Calculated properties

ThOs2B2 in No. 70, zirconium atom occupying a thorium lattice site (Zr_Th), substituted fraction x = 1/6
functional: r2SCAN+D3(BJ)-ATM
D(E) averaged from about 0.4 eV below to about 0.4 eV above EF: 0.330 states/eV per atom

B2 CoAl in No. 221
functional: GGA-PBE
D(E) averaged from about 0.4 eV below to about 0.4 eV above EF: 0.442 states/eV per atom

Mg2Sc in No. 194
functional: r2SCAN meta-GGA
D(E) averaged from about 0.4 eV below to about 0.4 eV above EF: 0.977 states/eV per atom

orthorhombic CoTe2
functional: DFT-LDA
D(E) averaged from about 0.4 eV below to about 0.4 eV above EF: 0.772 states/eV per atom
maximum local spin moment: 0.001 μ_B

PtAs2 in P-3m1, neutral Pt vacancy, 27-atom cell
functional: GGA-PBE
D(E) averaged from about 0.4 eV below to about 0.4 eV above EF: 0.381 states/eV per atom

Ag2In5 in No. 12, neutral carbon interstitial defect (C_i), calculated in a cell of 28 atoms
functional: PW91
D(E) averaged from about 0.4 eV below to about 0.4 eV above EF: 0.393 states/eV per atom

β-AgMgSb in No. 129, neutral magnesium-on-silver antisite defect (Mg_Ag), calculated in a cell of 24 atoms
functional: WC
D(E) averaged from about 0.4 eV below to about 0.4 eV above EF: 0.280 states/eV per atom

Fe2CoZn in No. 123
functional: GGA-PBEsol
D(E) averaged from about 0.4 eV below to about 0.4 eV above EF: 0.739 states/eV per atom
spin polarisation of the electronic states near the Fermi level: -41.21 %
maximum local spin moment: 2.509 μ_B